When a Si-for-Nb substitution in NbAl$_3$ (#139) (Al3Ti-type structure) is calculated with RPBE + defect scattering theory (remark: not checked against measurements; only the initial slope, as a whole at.% may add far less; may not be converged with the cell's size), the Tr(Δρ$_0$)/(3c) (c → 0) is 535 μΩ cm per at.%.
When Ar at a substitutional site in Ag (#225) is calculated with PBEsol + defect scattering theory, the dρ_0/dc (c → 0) is 5.51 μΩ cm per at.%.
When Cl in an interstitial position in ZrAl$_3$ (#139) (D0₂₃ structure) is calculated with r²SCAN + defect scattering theory (remark: not checked against measurements; a host atom left its site as it relaxed), the Tr(Δρ$_0$)/(3c) (c → 0) is 45.1 μΩ cm per at.%, the a-axis residual resistivity per atomic percent in the dilute limit is 36.4 μΩ cm per at.% and the Δρ$_0$,c per at.% in the dilute limit is 62.4 μΩ cm per at.%.
We ran RPBE + defect scattering theory on a Mg-for-Al substitution in Al$_3$Ni$_2$ (#164) (Al(2d) site) (remark: not checked against measurements) and found that its Tr(Δρ$_0$)/(3c) (c → 0) is 2.36 μΩ cm per at.%.